We ran LDA on ScPbSe2I (I-4m2, tetragonal) and found that its heat of formation is -1.02 eV/atom.